DFT results

Task: estimate the HSE06@PBE result for ordered In₀.₅Ga₀.₅AlO₃ (R3, rhombohedral).
Answer: theoretical direct band gap 5.077 eV

Task: estimate the HSE06 hybrid DFT result for Ga2BAs3 (P3m1).
Answer: theoretical direct band gap 0.602 eV